Simulation summary

We ran HISS on an As vacancy close to the interface between Al$_2$O$_3$ and the As-terminated GaAs(001) surface (6.5 Å into the GaAs from interface 1, the upper As-terminated (001) face of GaAs against Al2O3, at a site bonded to 4 Ga) (remark: one site in one model; not converged with the cell's size; the same calculation in HSE06 missed its lab check) and found that its effective correlation energy U_eff at charge state 0 is -0.07 eV. We ran r2SCAN on HSE06 geometries on Mg on C's site next to O on C's site in C (Fd-3m) (charge 0, spin 1, about Cs symmetry, nucleus: Mg with 1 O at 1.73 Å and 10 C at 1.83 to 2.59 Å, part of the defect, 2.43 Å from the atom with the most spin) (remark: the ground state is unsure; the isotropic part lacks core polarization) and found that its ²⁵Mg Fermi contact term a$_{iso}$ is 2.37 MHz and its anisotropic ²⁵Mg hyperfine coupling constant b (A∥ = a + 2b) is -2.22 MHz. We ran r2SCAN molecular dynamics on the recoil ejection of Br from the surface of amorphous HfO2 with 6.7 OH per nm², then modified (OH replaced by Br: 0.8 per nm²) (kick along the outward normal to the Br atom, which has 1 Br-Hf bond to the surface and is outermost, 1.19 nm² cell at 0 K) (remark: not checked against measurements; it probably comes clear as an ion, and the cost of making it neutral is counted; a learned potential made the glass; from the kinematics of one elastic head-on hit from behind, so not a sputtering threshold) and found that its He ion energy required to give the threshold recoil in a head-on elastic collision is 31.3 eV, its Ne ion energy required to give the threshold recoil in a head-on elastic collision is 8.84 eV, its Ar ion energy required to give the threshold recoil in a head-on elastic collision is 6.40 eV, its Kr ion energy required to give the threshold recoil in a head-on elastic collision is 5.69 eV, its Xe ion energy required to give the threshold recoil in a head-on elastic collision is 6.05 eV and its electron energy at which the maximum energy transfer T$_{max}$ equals the threshold recoil energy is 177 keV. When a Re-on-Al substitution ($\mathrm{Re_{Al}}$) in wurtzite aluminum nitride (spin state with total moment 5 μB for defect charge -1 and 4 μB for defect charge -2, metastable form of the defect at charge -2) is calculated with DD-r2SCAN (remark: such values missed their lab check), the 0 K emission peak width (FWHM) for capture of a VBM hole by the -2 charge state is 0.44 eV. When one impact of a neutral 25 eV Xe atom on F-bearing amorphous SiO$_2$, rearranged (normal incidence, impact line 0.56 Å from a F atom 1.4 Å below the top and 0.92 Å from a Si atom 2.3 Å below the top, slab at 0 K, at peak force on the projectile) is calculated with r2SCAN+rVV10 on r2SCAN geometries (remark: not checked against measurements; one trajectory, not a mean; a learned potential made the glass), the E$_{pot}$ relative to the resting slab plus the isolated projectile is 4.30 eV. When As_In near the HfO$_2$/In-terminated InAs(001) interface (3.5 Å into the InAs from interface 2, the lower cation-terminated (001) face of InAs against HfO2, at a site bonded to 4 As) is calculated with r2SCAN (remark: one site in one model; the same calculation in HSE06 missed its lab check), the effective correlation energy U_eff at charge state +1 is -0.03 eV and the effective correlation energy U_eff at charge state 0 is 0.87 eV. When an As-on-Ga substitution ($\mathrm{As_{Ga}}$) in zinc-blende gallium(III) phosphide (charge -1, spin 1/2, about C3v symmetry, nucleus: P with 4 Ga at 2.36 Å, 5.91 Å from the atom with the most spin, mean of 6 alike) is calculated with DD-PBE0 on HSE06 geometries (remark: a mean over unlike nuclei or directions; the isotropic part lacks core polarization), the ³¹P Fermi contact hyperfine constant is 21.3 MHz and the ³¹P anisotropic hyperfine coupling constant b (A∥ = a + 2b) is 1.33 MHz. We ran rev-vdW-DF2 on the band of the rock of CH3 bonded to N (the 2nd highest in wavenumber of 3 such; 3 modes per cell) at the reacting site after the step O-H* + Hf(NMe2)4 → O-Hf(NMe2)3* + HNMe2 on β-Si$_3$N$_4$(0001) surface terminated with 6.0 OH and 6.0 NH per nm² (1.5 nm² supercell) (remark: not checked against measurements; the product may have lower forms) and found that its per-cell infrared absorption intensity for light polarized normal to the surface is 3.8 km/mol. When interstitial O at the 1/2⟨110⟩ 60° dislocation in gold (#225) (slip vector 1/2⟨110⟩ on (111), line sense along ⟨110⟩, one defect per 8.7 Å of dislocation length) is calculated with PBEsol, the distance between O and its closest neighboring atom in the bulk is 2.11 angstrom and the Lowdin charge of O, bulk is -0.92 e. We ran DD-r2SCAN on an interstitial Ta atom ($\mathrm{Ta_{i}}$) in zinc-blende gallium(III) arsenide (most stable geometry for each charge state) and found that its trace of the relaxation volume tensor for q = +1, E$_F$ at the VBM is 14.6 Å³, its Ω$_{rel}$ for q = +1 with E$_F$ at the conduction-band minimum is 32.8 Å³, its rate of change of the formation energy with equibiaxial tensile strain in (001), charge +1, Fermi level at the top of the valence band is -78 meV/%, its dE_f/dε for uniaxial stress ∥ [110] (ε > 0 in tension, q = +1, E$_F$ = E$_{VBM}$, min. over orientations) is -48 meV/% and its strain coefficient of the formation energy (tension positive) for uniaxial loading along [110] with free lateral relaxation, most positive over orientations, charge +1, Fermi level at E$_V$ is -29 meV/%. When the reaction Cu(acac)2 → Cu(acac)* + acac* (dissociative adsorption) on bare W(110) (1.13 nm² cell) is calculated with r2SCAN+rVV10, the change in zero-point energy on adsorption, before reaction is -0.12 eV. When N$_2$O adsorbed on Ge(100)-(2×1) with one OH and one H per dimer, all OH on the same side of the row (coverage 0.78 × 10¹⁴ cm⁻², molecular state) is calculated with r2SCAN+rVV10 (remark: at best metastable, as a reacted form is lower in r2SCAN+rVV10), the total Bader charge summed over the adsorbate atoms, net of nuclear charge is -0.02 e and the adsorption-induced vacuum level shift is 0.06 eV.